DFT results

compound & symmetry & system & theory & result \\
\hline
ZnCdAs2P2 & P1 & - & GAM & maximum phonon frequency at Γ (simulation cell) 377.6 1/cm \\
orthorhombic Fe$_{2}$Co$_{2}$NiPt$_{3}$ & Fmmm, No. 69 & - & PET-OMat-S (machine-learned potential) & polycrystalline shear modulus in the Voigt-Reuss-Hill approximation 99.90 GPa; polycrystalline Young's modulus (Hill) 249.4 GPa; maximum phonon frequency at Γ (simulation cell) 252.0 1/cm; enthalpy of mixing ΔH$_{mix}$ from the P4/mmm end members FeCoNi$_{2}$ and FeCoPt$_{2}$ 1.020 meV atom⁻¹; Hill-averaged Poisson ratio 0.248; polycrystalline longitudinal elastic wave velocity v$_{l}$ 4.647 km/s \\
Rb2Cd2F4BrCl & I4mm & at 1 GPa & PBEsol & low-frequency dielectric constant 5.4 \\
SrCoIn2 & Cmcm & - & r2SCAN & electronic density of states near the Fermi level (within about 0.4 eV) 0.871 states/eV per atom; maximum phonon frequency at Γ (simulation cell) 181.4 1/cm \\